Relaxed structures from a DFT study of a Ge dangling bond (backed by three Ge) near the interface of GeO2 on Ge(111)

They can include metastable forms and reference structures, such as a clean host or a free molecule. Learned potentials proposed many of the starting structures, and made any amorphous part.

A reaction's end (Ge119H5O64, net moment 1 μB), relaxed in r2SCAN:
188
Lattice="12.0419 0 0 -2.007 10.4286 0 0.332 0.7601 27.855" pbc="T T T"
Ge 4.168 0.164 0.818
Ge 6.164 3.653 0.794
Ge 2.075 3.58 0.907
Ge 4.078 7.186 0.851
Ge 11.883 0.249 0.982
Ge -0.037 7.107 0.98
Ge 10.068 3.701 1.11
Ge 8.098 0.2 1.173
Ge 8.157 7.232 1.184
Ge -0.009 9.507 1.483
Ge 4.13 2.489 1.618
Ge 2.068 5.972 1.582
Ge 6.072 5.997 1.593
Ge 0.045 2.531 1.801
Ge 8.061 2.535 1.846
Ge 4.055 9.423 1.798
Ge 10.076 5.976 1.962
Ge 8.043 9.48 2.035
Ge 0.046 9.467 4.044
Ge 4.103 2.482 4.109
Ge 2.056 5.955 4.082
Ge 6.075 5.962 4.094
Ge 0.067 2.498 4.24
Ge 4.068 9.442 4.234
Ge 8.063 2.525 4.277
Ge 10.088 5.948 4.364
Ge 8.078 9.449 4.42
Ge 4.062 4.807 4.929
Ge 2.085 1.323 4.968
Ge 6.061 1.333 5.039
Ge 2.026 8.273 4.95
Ge 10.078 1.372 5.078
Ge 0.09 4.803 5.053
Ge 8.022 4.833 5.08
Ge 6.038 8.239 5.056
Ge 10.126 8.291 5.066
Ge 2.081 1.307 7.443
Ge 4.061 4.795 7.4
Ge 2.046 8.258 7.437
Ge 6.071 1.333 7.488
Ge 10.075 1.348 7.507
Ge 0.078 4.773 7.495
Ge 8.027 4.814 7.523
Ge 6.042 8.243 7.503
Ge 10.106 8.257 7.515
Ge 10.077 10.588 8.246
Ge 2.095 3.622 8.285
Ge 6.013 3.644 8.327
Ge 10.053 3.67 8.289
Ge 0.066 7.079 8.299
Ge 4.032 7.078 8.306
Ge 8.049 7.124 8.343
Ge 2.068 10.577 8.27
Ge 6.062 10.574 8.287
Ge 10.035 3.657 10.727
Ge 0.069 7.052 10.737
Ge 2.092 10.571 10.722
Ge 6.076 10.563 10.741
Ge 10.074 10.571 10.674
Ge 2.106 3.614 10.75
Ge 5.995 3.631 10.793
Ge 4.05 7.056 10.785
Ge 8.028 7.103 10.811
Ge 0.035 2.481 11.382
Ge 0.055 9.401 11.391
Ge 8.006 2.461 11.508
Ge 10.06 5.974 11.564
Ge 4.075 9.383 11.555
Ge 8.085 9.431 11.607
Ge 4.041 2.402 11.702
Ge 2.053 5.907 11.665
Ge 6.019 5.917 11.723
Ge 0.05 2.459 13.768
Ge 0.085 9.347 13.778
Ge 8.007 2.453 13.938
Ge 10.047 5.925 14.002
Ge 4.13 9.341 14.007
Ge 8.14 9.421 14.09
Ge 4.028 2.318 14.231
Ge 2.017 5.877 14.165
Ge 6.024 5.846 14.251
Ge 10.072 1.398 14.592
Ge 1.877 1.153 14.679
Ge -0.048 4.688 14.716
Ge 2.046 8.279 14.721
Ge 8.099 4.715 14.819
Ge 10.197 8.258 14.761
Ge 6.121 1.168 14.913
Ge 6.145 8.232 14.867
Ge 3.951 4.622 15.047
H -0.212 4.471 16.223
O 1.198 0.947 16.33
O 10.056 2.058 16.253
H 8.368 4.64 16.312
O 1.757 8.713 16.444
O 10.614 8.45 16.516
O 6.347 0.685 16.64
O 6.378 8.449 16.646
O 3.813 4.279 16.796
O 3.974 7.185 17.249
Ge -1.31 10.007 17.312
O 6.698 3.174 17.646
O 6.384 5.802 17.59
Ge 10.21 1.402 17.845
Ge 5.632 7.36 17.79
Ge 2.612 8.125 17.847
O 9.107 10.335 17.891
Ge 0.475 5.991 17.988
Ge 6.958 1.5 18.062
Ge 2.897 3.917 18.227
O 1.218 4.369 18.163
O 8.606 1.099 18.446
O 3.027 2.192 18.496
O -0.148 9.962 18.622
O 11.08 2.632 18.728
Ge 6.953 4.555 18.664
O 1.573 7.128 18.81
O 3.325 9.378 18.782
O 8.674 4.666 18.91
O 11.063 6.139 18.921
Ge 2.345 0.954 19.537
O 3.606 4.826 19.541
O 8.617 7.443 19.487
O 5.777 7.804 19.465
O 6.15 1.332 19.608
Ge 9.536 5.968 19.692
Ge 3.24 10.39 20.189
O 6.286 4.45 20.281
Ge 11.677 2.549 20.365
Ge 7.257 8.086 20.371
O 7.381 9.813 20.41
O 1.002 1.471 20.508
O 1.613 10.847 20.607
O 0.174 4.09 20.948
Ge 4.653 4.591 20.896
O 10.324 2.003 21.329
O 9.835 5.619 21.371
O 4.002 9.631 21.546
O 0.413 6.718 21.739
Ge 7.726 10.851 21.761
O 4.188 3.228 21.897
O 4.571 6.024 21.88
O 7.184 7.246 21.907
Ge -0.597 5.28 21.995
O 9.066 10.024 22.534
O 0.127 9.523 22.572
O 6.276 11.005 22.704
Ge 5.841 6.69 22.875
Ge 0.756 7.926 22.931
Ge 3.836 9.081 23.193
O 2.158 1.875 23.286
O 2.452 8.023 23.287
H 11.35 4.818 23.426
Ge 3.469 3.016 23.471
H 8.497 0.739 23.635
O 5.176 8.077 23.69
Ge 0.015 10.672 23.89
O 6.33 5.433 24.027
O 2.82 4.502 24.14
Ge 9.122 9.821 24.247
O -0.154 7.471 24.361
O 3.923 10.374 24.367
O 8.827 8.136 24.513
O 4.625 2.442 24.665
O -1.417 10.448 24.832
O 7.891 10.824 24.98
O 1.229 10.364 25.114
Ge 4.738 0.803 25.305
O 9.947 3.074 25.716
Ge 2.935 5.072 25.789
Ge 6.167 5.492 25.78
O 9.214 5.756 25.836
Ge 0.398 6.747 25.83
O -0.149 5.088 25.917
O 2.133 6.618 25.923
Ge 8.514 7.337 26.014
O 4.518 5.552 26.309
O 6.804 7.05 26.268
Ge 10.071 1.451 26.362
Ge 10.318 4.579 26.548
O 6.836 4.269 26.861
O 5.134 0.863 26.985
O 2.362 3.946 26.994
O -0.173 7.768 27.105
O 11.615 1.283 27.166
H 4.389 8.118 27.192
O 8.642 1.004 27.256
O 8.948 8.376 27.333

A reaction's end (Ge119H3O64, net moment 1 μB), relaxed in r2SCAN:
186
Lattice="12.0419 0 0 -2.007 10.4286 0 0.332 0.7601 27.855" pbc="T T T"
Ge 4.212 0.21 0.787
Ge 6.193 3.692 0.814
Ge 2.099 3.625 0.933
Ge 4.11 7.229 0.865
Ge 11.918 0.305 0.987
Ge -0.013 7.157 0.974
Ge 10.101 3.757 1.138
Ge 8.14 0.241 1.177
Ge 8.179 7.283 1.212
Ge 0.028 9.562 1.475
Ge 4.159 2.529 1.626
Ge 2.093 6.024 1.59
Ge 6.099 6.039 1.616
Ge 0.073 2.582 1.831
Ge 4.089 9.473 1.801
Ge 8.096 2.58 1.86
Ge 10.107 6.037 1.984
Ge 8.084 9.536 2.056
Ge 4.128 2.539 4.121
Ge 2.082 6.026 4.091
Ge 6.102 6.021 4.119
Ge 0.073 9.538 4.051
Ge 4.097 9.506 4.244
Ge 0.093 2.568 4.268
Ge 8.095 2.588 4.297
Ge 10.119 6.028 4.392
Ge 8.11 9.521 4.444
Ge 4.082 4.867 4.942
Ge 2.11 1.393 4.995
Ge 2.048 8.344 4.963
Ge 6.089 1.397 5.053
Ge 10.109 1.443 5.11
Ge 0.121 4.88 5.074
Ge 8.056 4.901 5.104
Ge 6.07 8.304 5.073
Ge 10.158 8.373 5.104
Ge 4.077 4.866 7.415
Ge 2.102 1.394 7.476
Ge 6.097 1.408 7.503
Ge 10.106 1.436 7.541
Ge 0.113 4.869 7.518
Ge 2.062 8.342 7.454
Ge 6.073 8.319 7.525
Ge 8.062 4.897 7.553
Ge 10.132 8.36 7.564
Ge 4.098 0.233 8.291
Ge 8.099 0.227 8.3
Ge 12.112 0.267 8.322
Ge 2.112 3.708 8.335
Ge 6.039 3.725 8.331
Ge 10.1 3.765 8.313
Ge 0.085 7.171 8.346
Ge 4.049 7.155 8.301
Ge 8.084 7.208 8.386
Ge 2.116 10.664 10.742
Ge 6.103 10.656 10.749
Ge 2.123 3.719 10.814
Ge 6.022 3.722 10.793
Ge 10.09 3.773 10.754
Ge 4.056 7.14 10.771
Ge 0.078 7.155 10.795
Ge 10.101 10.706 10.769
Ge 8.062 7.201 10.868
Ge 0.083 9.509 11.448
Ge 0.058 2.622 11.539
Ge 8.06 2.578 11.462
Ge 4.102 9.457 11.534
Ge 4.073 2.497 11.724
Ge 2.067 6.024 11.716
Ge 6.031 6.01 11.706
Ge 10.08 6.059 11.668
Ge 8.101 9.541 11.652
Ge 0.085 9.483 13.841
Ge 8.059 2.619 13.878
Ge 0.053 2.647 13.971
Ge 4.152 9.429 13.972
Ge 8.119 9.555 14.136
Ge 5.999 5.947 14.223
Ge 10.028 6.04 14.159
Ge 2.013 6.055 14.223
Ge 4.064 2.427 14.252
Ge 10.051 1.532 14.685
Ge 1.904 1.291 14.752
Ge 6.218 1.282 14.759
Ge 10.179 8.403 14.801
Ge 2.071 8.47 14.801
Ge 8.037 4.823 14.901
Ge 6.15 8.306 14.897
Ge 3.931 4.735 15.048
Ge -0.027 4.899 14.974
O 6.873 0.736 16.342
O 1.274 1.08 16.424
O 9.902 2.143 16.365
O 10.617 8.589 16.542
O 1.988 8.99 16.532
O 6.493 8.32 16.671
O 3.772 4.323 16.78
O 4.036 7.259 17.243
Ge 0.231 5.218 17.424
Ge -1.285 10.126 17.36
O 1.458 6.468 17.484
O 6.302 5.627 17.617
Ge 5.68 7.259 17.799
Ge 2.462 7.835 17.765
Ge 10.164 1.493 17.95
O 9.135 10.473 17.939
Ge 6.989 1.263 17.987
O 6.317 2.878 17.99
O 1.183 3.908 18.157
Ge 2.924 3.853 18.215
O 10.976 5.865 18.415
O 3.289 2.173 18.551
O -0.104 9.988 18.641
O 8.597 1.183 18.656
Ge 6.829 4.371 18.715
O 11.009 2.747 18.824
O 8.569 4.401 18.796
O 4.052 10.527 18.862
O 8.595 7.191 19.298
Ge 9.554 5.722 19.397
O 2.47 8.343 19.426
Ge 2.491 0.957 19.531
O 3.525 4.878 19.517
O 5.835 7.75 19.463
Ge 3.101 9.826 20.121
Ge 7.37 7.928 20.31
Ge 11.785 2.551 20.385
O 6.202 4.427 20.351
O 7.679 9.635 20.356
O 1.134 1.514 20.459
O 1.755 10.83 20.592
Ge 4.545 4.616 20.901
O 0.298 4.061 21.035
O 9.921 5.493 21.077
O 10.469 1.888 21.331
O 4.073 9.541 21.528
O 0.392 6.758 21.682
Ge 7.91 10.708 21.705
O 4.018 3.248 21.861
Ge -0.592 5.299 21.912
O 4.555 6.031 21.912
O 7.249 7.144 21.875
O 0.212 9.538 22.581
O 9.241 9.975 22.576
O 6.414 10.801 22.589
Ge 5.89 6.65 22.861
Ge 0.787 7.917 22.912
Ge 3.886 9.014 23.183
O 2.487 7.967 23.267
O 2.098 1.846 23.37
H 11.193 4.943 23.352
H 8.579 0.67 23.497
Ge 3.413 2.993 23.475
O 5.238 8.033 23.696
Ge 0.043 10.626 23.943
O 6.375 5.413 24.038
O 2.791 4.48 24.166
O -0.126 7.464 24.34
Ge 9.17 9.806 24.291
O 3.965 10.337 24.332
O 8.755 8.144 24.54
O 4.647 2.411 24.586
O -1.346 10.313 24.93
O 7.969 10.896 24.947
O 1.289 10.335 25.138
Ge 4.793 0.791 25.271
O 9.943 3.116 25.748
Ge 2.93 5.076 25.802
Ge 6.176 5.484 25.786
Ge 0.415 6.769 25.828
O -0.138 5.112 25.913
O 9.227 5.788 25.875
O 2.149 6.634 25.931
Ge 8.494 7.352 26.053
O 4.524 5.534 26.3
O 6.791 7.041 26.31
Ge 10.107 1.486 26.36
Ge 10.339 4.615 26.575
O 6.849 4.276 26.882
O 5.189 0.914 26.953
O 2.357 3.971 27.027
O -0.16 7.792 27.102
O 11.653 1.343 27.171
H 4.426 8.152 27.205
O 8.695 0.995 27.26
O 8.936 8.416 27.349

A reaction's end (Ge119H5O64, net moment 1 μB), relaxed in HSE06:
188
Lattice="12.0419 0 0 -2.007 10.4286 0 0.332 0.7601 27.855" pbc="T T T"
Ge 4.197 0.207 0.81
Ge 6.18 3.683 0.791
Ge 2.092 3.611 0.946
Ge 4.096 7.212 0.868
Ge 11.911 0.294 1.004
Ge -0.022 7.145 0.977
Ge 10.084 3.743 1.137
Ge 8.126 0.232 1.191
Ge 8.167 7.264 1.206
Ge 0.017 9.551 1.484
Ge 4.154 2.524 1.639
Ge 2.081 6.01 1.601
Ge 6.087 6.022 1.614
Ge 0.06 2.574 1.834
Ge 4.077 9.458 1.803
Ge 8.076 2.572 1.859
Ge 10.096 6.024 1.985
Ge 8.072 9.518 2.055
Ge 0.059 9.526 4.048
Ge 4.12 2.533 4.125
Ge 2.068 6.013 4.097
Ge 6.09 6.006 4.115
Ge 4.083 9.492 4.242
Ge 0.081 2.557 4.267
Ge 8.079 2.578 4.291
Ge 10.107 6.016 4.393
Ge 8.096 9.505 4.441
Ge 4.07 4.857 4.945
Ge 2.1 1.382 4.985
Ge 6.079 1.385 5.047
Ge 2.034 8.334 4.956
Ge 10.095 1.43 5.095
Ge 0.106 4.864 5.075
Ge 8.043 4.887 5.099
Ge 6.056 8.29 5.063
Ge 10.148 8.363 5.101
Ge 4.063 4.854 7.414
Ge 2.046 8.334 7.439
Ge 2.092 1.383 7.461
Ge 6.086 1.396 7.491
Ge 10.092 1.422 7.524
Ge 0.093 4.85 7.518
Ge 8.047 4.877 7.545
Ge 6.058 8.305 7.51
Ge 10.12 8.35 7.559
Ge 4.087 0.225 8.276
Ge 12.101 0.263 8.306
Ge 2.096 3.692 8.326
Ge 6.024 3.708 8.327
Ge 10.079 3.74 8.315
Ge 4.031 7.148 8.281
Ge 0.075 7.157 8.326
Ge 6.079 10.643 8.28
Ge 8.068 7.189 8.36
Ge 4.041 7.137 10.742
Ge 6.094 10.643 10.725
Ge 2.107 10.66 10.724
Ge 2.103 3.701 10.802
Ge 6.002 3.701 10.789
Ge 10.06 3.74 10.759
Ge 0.068 7.142 10.767
Ge 8.045 7.174 10.83
Ge 10.093 10.708 10.752
Ge 0.073 9.499 11.403
Ge 8.026 2.548 11.49
Ge 4.094 9.454 11.509
Ge 0.04 2.62 11.561
Ge 10.071 6.041 11.619
Ge 8.099 9.512 11.587
Ge 4.049 2.487 11.723
Ge 2.06 6.009 11.679
Ge 6.005 5.998 11.672
Ge 0.087 9.472 13.789
Ge 8.025 2.573 13.918
Ge 4.157 9.43 13.944
Ge 0.042 2.678 14.008
Ge 8.134 9.517 14.048
Ge 10.011 6.028 14.084
Ge 5.948 5.937 14.176
Ge 2.023 6.039 14.176
Ge 4.034 2.402 14.25
Ge 10.053 1.473 14.62
Ge 1.874 1.262 14.744
Ge 2.078 8.448 14.738
Ge 10.189 8.371 14.733
Ge 6.158 1.249 14.823
Ge 7.997 4.833 14.817
Ge 6.156 8.297 14.83
Ge -0.032 4.975 14.982
Ge 3.911 4.707 15.07
O 9.837 1.863 16.337
O 1.23 0.974 16.391
O 6.496 0.647 16.482
O 10.67 8.498 16.465
O 1.958 8.927 16.468
O 6.512 8.359 16.591
H 9.77 3.89 16.709
O 3.76 4.338 16.815
H 9.658 4.612 16.86
O 4.089 7.274 17.211
Ge -1.273 10.009 17.328
Ge 0.246 5.382 17.44
O 6.766 3.06 17.703
O 6.414 5.734 17.678
Ge 2.542 7.897 17.747
O 1.513 6.528 17.819
Ge 5.734 7.338 17.768
Ge 10.142 1.245 17.918
O 9.138 10.261 17.907
Ge 6.976 1.355 17.99
O 1.105 3.935 18.004
Ge 2.831 3.858 18.206
O 10.948 5.94 18.418
O 3.152 2.17 18.536
O 8.559 0.919 18.552
O -0.124 9.954 18.633
Ge 6.92 4.444 18.733
O 10.945 2.536 18.761
O 8.589 4.576 19.167
O 5.948 0.846 19.271
O 8.67 7.399 19.322
O 2.753 8.614 19.299
O 5.887 7.922 19.395
Ge 2.395 0.944 19.532
Ge 9.612 5.939 19.519
O 3.381 4.829 19.559
O 6.068 4.226 20.233
Ge 3.106 10.073 20.175
Ge 11.691 2.533 20.334
Ge 7.385 8.052 20.304
O 1.03 1.491 20.444
O 7.64 9.751 20.469
O 1.603 10.813 20.638
O 0.19 4.107 20.806
Ge 4.482 4.555 20.87
O 10.071 5.861 21.183
O 10.42 1.984 21.395
O 4.016 9.689 21.593
O 0.651 6.69 21.733
O 4.591 5.987 21.848
O 7.238 7.105 21.771
Ge 7.875 10.816 21.815
O 3.973 3.227 21.877
Ge -0.465 5.327 21.883
O 0.228 9.474 22.629
O 9.226 10.071 22.634
O 6.401 10.92 22.718
Ge 5.905 6.632 22.796
Ge 0.888 7.89 22.956
Ge 3.943 9.066 23.212
H 11.381 4.827 23.292
O 2.098 1.801 23.393
O 2.565 8.012 23.361
Ge 3.401 2.954 23.488
H 8.592 0.679 23.648
O 5.311 8.059 23.59
O 6.379 5.425 24.002
Ge 0.063 10.586 23.964
O 2.772 4.425 24.193
O -0.072 7.393 24.332
Ge 9.193 9.804 24.331
O 4.029 10.313 24.436
O 8.793 8.138 24.542
O 4.661 2.374 24.559
O -1.316 10.278 24.959
O 7.979 10.851 25.013
O 1.329 10.318 25.134
Ge 4.818 0.783 25.294
Ge 6.179 5.48 25.748
O 9.947 3.096 25.759
Ge 2.933 5.045 25.81
Ge 0.422 6.737 25.846
O -0.147 5.093 25.947
O 9.219 5.771 25.878
O 2.147 6.59 25.964
Ge 8.494 7.334 26.037
O 4.53 5.524 26.248
O 6.793 7.031 26.27
Ge 10.104 1.478 26.39
Ge 10.325 4.599 26.575
O 6.832 4.282 26.863
O 5.152 0.957 26.978
O 2.386 3.952 27.047
O -0.143 7.774 27.105
O 11.644 1.332 27.195
H 4.41 8.129 27.206
O 8.687 1.014 27.282
O 8.93 8.372 27.349

A reaction's end (Ge119H5O64, net moment 1 μB), relaxed in HSE06:
188
Lattice="12.0419 0 0 -2.007 10.4286 0 0.332 0.7601 27.855" pbc="T T T"
Ge 4.163 0.16 0.833
Ge 6.162 3.65 0.796
Ge 2.075 3.58 0.918
Ge 4.08 7.179 0.862
Ge 11.886 0.243 0.993
Ge -0.031 7.106 0.99
Ge 10.07 3.696 1.111
Ge 8.103 0.2 1.18
Ge 8.158 7.22 1.198
Ge -0.009 9.504 1.502
Ge 4.131 2.486 1.627
Ge 2.071 5.969 1.6
Ge 6.072 5.989 1.606
Ge 0.046 2.527 1.808
Ge 4.058 9.42 1.801
Ge 8.062 2.534 1.851
Ge 10.083 5.969 1.97
Ge 8.044 9.473 2.043
Ge 4.103 2.479 4.115
Ge 2.057 5.952 4.093
Ge 6.076 5.957 4.101
Ge 0.046 9.462 4.053
Ge 0.067 2.492 4.245
Ge 4.07 9.439 4.236
Ge 8.064 2.523 4.281
Ge 10.093 5.943 4.371
Ge 8.078 9.444 4.428
Ge 4.064 4.803 4.935
Ge 2.088 1.32 4.972
Ge 6.063 1.329 5.04
Ge 2.028 8.27 4.955
Ge 10.078 1.368 5.079
Ge 0.093 4.796 5.058
Ge 8.025 4.83 5.083
Ge 6.038 8.235 5.058
Ge 10.129 8.286 5.069
Ge 2.083 1.302 7.443
Ge 4.063 4.791 7.402
Ge 2.048 8.254 7.438
Ge 6.073 1.328 7.487
Ge 10.076 1.343 7.507
Ge 0.08 4.765 7.498
Ge 8.028 4.809 7.524
Ge 6.043 8.239 7.503
Ge 10.107 8.25 7.515
Ge 10.08 10.582 8.242
Ge 2.098 3.617 8.284
Ge 6.015 3.639 8.325
Ge 10.054 3.664 8.286
Ge 0.069 7.074 8.296
Ge 4.033 7.074 8.305
Ge 8.05 7.119 8.34
Ge 2.07 10.573 8.268
Ge 6.063 10.57 8.284
Ge 2.108 3.61 10.746
Ge 10.034 3.651 10.723
Ge 0.072 7.045 10.732
Ge 2.095 10.567 10.718
Ge 6.077 10.559 10.736
Ge 10.077 10.565 10.669
Ge 5.995 3.626 10.788
Ge 4.051 7.051 10.779
Ge 8.028 7.097 10.806
Ge 0.036 2.476 11.37
Ge 0.059 9.394 11.382
Ge 8.007 2.456 11.504
Ge 4.077 9.378 11.549
Ge 10.061 5.969 11.556
Ge 8.086 9.426 11.594
Ge 4.04 2.399 11.696
Ge 2.056 5.903 11.658
Ge 6.019 5.911 11.716
Ge 0.048 2.457 13.756
Ge 0.091 9.338 13.77
Ge 8.004 2.449 13.934
Ge 10.047 5.92 13.991
Ge 4.132 9.338 13.999
Ge 8.14 9.417 14.071
Ge 4.021 2.314 14.218
Ge 6.019 5.838 14.238
Ge 2.018 5.874 14.152
Ge 10.072 1.393 14.58
Ge 1.873 1.145 14.663
Ge -0.046 4.686 14.707
Ge 2.053 8.273 14.722
Ge 10.197 8.255 14.745
Ge 8.098 4.715 14.811
Ge 6.111 1.168 14.899
Ge 6.148 8.224 14.851
Ge 3.946 4.617 15.043
O 10.078 2.041 16.239
H -0.198 4.464 16.213
O 1.204 0.923 16.308
H 8.367 4.649 16.306
O 1.783 8.694 16.444
O 10.597 8.455 16.495
O 6.3 0.721 16.631
O 6.385 8.431 16.623
O 3.791 4.287 16.789
O 3.993 7.196 17.269
Ge -1.319 10.001 17.296
O 6.387 5.801 17.605
O 6.758 3.184 17.651
Ge 10.197 1.389 17.831
Ge 5.653 7.364 17.785
Ge 2.626 8.122 17.855
O 9.11 10.34 17.88
Ge 6.952 1.502 18.046
Ge 0.477 6.002 17.989
O 1.209 4.382 18.143
Ge 2.879 3.914 18.216
O 8.59 1.051 18.386
O 2.986 2.192 18.466
O -0.168 9.967 18.609
O 11.028 2.616 18.744
Ge 6.967 4.561 18.673
O 1.584 7.122 18.802
O 3.318 9.362 18.814
O 8.67 4.723 18.945
O 11.049 6.168 18.883
O 5.813 7.821 19.448
Ge 2.327 0.956 19.515
O 8.649 7.502 19.52
O 6.139 1.335 19.581
O 3.58 4.784 19.553
Ge 9.549 6.019 19.703
Ge 3.229 10.41 20.187
O 6.263 4.426 20.264
Ge 11.66 2.549 20.363
Ge 7.267 8.114 20.379
O 0.989 1.483 20.478
O 7.335 9.839 20.455
O 1.601 10.868 20.575
O 0.152 4.092 20.933
Ge 4.645 4.575 20.892
O 10.336 2.007 21.356
O 9.86 5.66 21.372
O 3.979 9.709 21.575
O 0.433 6.708 21.753
Ge 7.704 10.876 21.792
O 4.199 3.229 21.912
O 4.584 6.009 21.868
O 7.178 7.235 21.887
Ge -0.588 5.282 21.994
O 0.132 9.517 22.573
O 9.02 10.012 22.553
O 8.282 0.654 22.748
Ge 5.844 6.683 22.86
Ge 0.766 7.927 22.928
Ge 3.84 9.09 23.194
O 2.168 1.868 23.278
O 2.46 8.034 23.262
H 11.357 4.807 23.42
Ge 3.476 3.002 23.474
O 5.185 8.084 23.646
H 8.51 0.769 23.68
Ge 0.014 10.671 23.879
O 6.326 5.447 24.03
O 2.824 4.473 24.158
Ge 9.118 9.816 24.259
O -0.131 7.477 24.362
O 3.92 10.335 24.412
O 8.853 8.134 24.541
O 4.632 2.412 24.65
O -1.423 10.465 24.807
O 7.895 10.809 25.007
O 1.225 10.365 25.096
Ge 4.733 0.789 25.312
O 9.98 3.066 25.728
Ge 2.934 5.069 25.791
Ge 6.163 5.494 25.778
Ge 0.407 6.759 25.832
O -0.159 5.112 25.921
O 9.197 5.74 25.862
O 2.135 6.61 25.908
Ge 8.513 7.324 26.024
O 4.515 5.549 26.293
O 6.805 7.046 26.261
Ge 10.084 1.447 26.372
Ge 10.324 4.578 26.548
O 6.815 4.278 26.867
O 5.089 0.865 26.995
O 2.36 3.965 27.009
O -0.138 7.774 27.114
O 11.617 1.255 27.18
H 4.39 8.104 27.201
O 8.657 1.028 27.272
O 8.951 8.338 27.352
